Within r²SCAN+rVV10 with HSE06 band edges, an InSb (110)/orthorhombic perovskite BaTiO3 (010) stack is found to have a VBO (InSb relative to BaTiO3) of 3.06 eV and a CBO (InSb relative to BaTiO3) of -0.371 eV.